rhombohedral Mg2HgZn2Te5 in R3m, R3m order with 25% unlike pairs
functional: DFT (PBE)
E_rel (reference: R3m ordering, 0% unlike pairs): -0.121 meV/atom